First-principles data

Within HISS, a Si-on-C antisite defect complexed with an Al dopant on a Si site (SiC–AlSi) in 4H-carborundum [P6₃mc] (on the quasi-cubic site of C and the quasi-cubic site of Si, net spin 1 μB at charge 0 and 0 μB at charge -1) (remark: the pair isn't bound at some charges; such values missed their lab check) is found to have an emission bandwidth at 0 K for electron capture by a center of charge 0 of 0.43 eV and a PL band width W(0 K) for hole capture by the -1 state of 0.41 eV.